Simulation summary

PBEsol run on Y2VBiO8 [I-4m2] (remark: without LO-TO splitting) finished: top optical phonon = 862 cm-1
LDA run on tetragonal ZnAl₂SnBi₄ [I4̄2m, no. 121] (remark: without LO-TO splitting) finished: top optical phonon = 298 cm-1
MACE-MPA-0 (machine-learned potential) run on rhombohedral Ti₂Se₃ [R3̄c, no. 167], (0001) plane strained biaxially by +0.5% finished: volume = 21.1 Å³/atom
r2SCAN+SOC run on WGa2 [R-3m] finished: density of states within about 0.2 eV of the Fermi level = 0.625 states/eV per atom
PBEsol run on triclinic HfNb₃PdIn [P1, no. 1] finished: density of states within about 0.4 eV of the Fermi level = 0.768 states/eV per atom
HSE06+D3(BJ) run on orthorhombic CCl₂F₂ [Fdd2, no. 43], under an applied pressure of 1.5 GPa (remark: without LO-TO splitting) finished: top optical phonon = 1176 cm-1
PBEsol run on monoclinic Sc₃N₂ [C2/m, no. 12] finished: density of states within about 0.4 eV of the Fermi level = 0.362 states/eV per atom
PET-MAD-S 1.6 (machine-learned potential) run on Sn5Ge2Si3 [Imm2] finished: lowest optical phonon at the zone centre (negative if imaginary) = 34.78 cm⁻¹
TASK run on rhombohedral AlBAsSb [R3m, no. 160], under an applied pressure of 4 GPa finished: density of states within about 0.2 eV of the Fermi level = 0.227 states/eV per atom, mean Fermi velocity = 11.66 10⁵ m/s
DD-r2SCANH run on orthorhombic LuGeNO₂ [Imma, no. 74] finished: calculated smallest direct gap = 3.244 eV
OFR2 run on tetragonal BaRu₂BP [I4mm, no. 107] finished: energy of formation = -0.67 eV/atom
HSE06 run on cubic Sc₆Ga₂N [Fm3̄m, no. 225] (remark: doubtful: it includes the strain energy of another functional's geometry) finished: energy of formation = -0.82 eV/atom